First-principles data

Q: What does DFT-PBEsol give for an atomically thin sheet of Hf₂Zr₂S₄TeSe₃?
A: The ΔE_mix vs. isostructural 2D HfZrS₂Se₂ and 2D HfZrS₂Te₂ is 2.612 meV/atom.